{"formula": "GdCo4Ni", "sg": "Cmmm", "xc": "DFT-PBEsol", "density [g/cm³]": 9.427, "mean distance to the nearest neighbour [Å]": 2.447, "lattice constant a [Å]": 4.741, "lattice constant b [Å]": 8.616, "lattice constant c [Å]": 3.895, "mean distance from Ni to its 6 nearest neighbours [Å]": 2.466}